{"compound": "NbTe2IBr5", "space_group": "P-1", "method": "r2SCAN+rVV10", "calculated band-gap energy [eV]": 0.3}